Simulation summary

CrSbSe (P2$_1$3) by r2SCAN shifted to the HSE06 gap => refractive index at long wavelengths 3.90, electronic permittivity 15.2, refractive index at 589 nm 4.88, onset of direct absorption at 1 per μm 1.42 eV, computed onset above band gap 0.46 eV, onset of direct absorption at 10 per μm 1.76 eV
SrLaCuS$_3$ (Pnma) by DFT (r2SCAN) => electron density of states mass 1.4 m_e, effective density of conduction states at 300 K 4e+19 per cm³, distance to the next conduction band 0.17 eV, hole mass 1.1 m_e, hole density of states mass 1.0 m_e, effective density of valence states at 300 K 2.6e+19 per cm³
Cs$_4$Mn$_3$F$_{10}$ (I4/mmm) by r2SCAN+U shifted to the HSE06 gap => onset of direct absorption at 1 per μm 6.58 eV, computed onset above band gap 0.97 eV, onset of direct absorption at 10 per μm 7.62 eV, direct absorption at 589 nm 0.00 per μm, efficiency of an ideal solar cell 0.5 μm thick by direct absorption 0.0 %
CrIr$_3$ (Pm$\bar{3}$m) by DFT (r2SCAN) => unscreened plasma energy of free electrons 7.50 eV, sunlight absorbed by an opaque piece 32 %, daylight through a 10 nm film 9 %, mean interband ε2 from 800 to 2500 nm 38